Calculated properties

ordered Hg0.5Cd0.5Se in P3m1, No. 156; DFT (PBEsol); formation energy from the elements: -0.37 eV per atom
A-site-ordered Mn2LaBaO6, spins ferromagnetic; revTPSS; magnetic moment: 0.70 μB per atom; vs experiment: Mn2LaBaO6 (A-site ordered perovskite, tetragonal, P4/mmm): saturation moment per atom 0.6 μB (in 5 T field, magnetization)